DFT results

At the r²SCAN level, Os1 Si3 Th1 (space group #107) shows a free-carrier plasma frequency of 3.50 eV, a vF,rms of 5.38 ×10⁵ m/s, an interconnect figure of merit ρλ of 22.4 ×10⁻¹⁶ Ω m², a smallest principal plasma frequency of 3.25 eV, a max. plasma freq. of 3.95 eV and a figure of merit ρλ along the optimal transport axis of 17.5 ×10⁻¹⁶ Ω m².
According to r²SCAN, Ag4 Mn1 Se4 (space group #121) has a free-carrier plasma frequency of 1.13 eV, a vF,rms of 2.41 ×10⁵ m/s, an interconnect figure of merit ρλ of 98.7 ×10⁻¹⁶ Ω m² and a current spin polarization of 61 %.
At the r²SCAN level, Ca2IrCuGa (space group Imm2) shows a free-carrier plasma frequency of 4.27 eV, a vF,rms of 5.72 ×10⁵ m/s, an interconnect figure of merit ρλ of 16.7 ×10⁻¹⁶ Ω m², a smallest principal plasma frequency of 2.76 eV, a max. plasma freq. of 6.01 eV and a figure of merit ρλ along the optimal transport axis of 9.55 ×10⁻¹⁶ Ω m².
According to r²SCAN, Sc3ZrP3 (space group P213) has a free-carrier plasma frequency of 1.67 eV, a vF,rms of 1.67 ×10⁵ m/s and an interconnect figure of merit ρλ of 32.6 ×10⁻¹⁶ Ω m².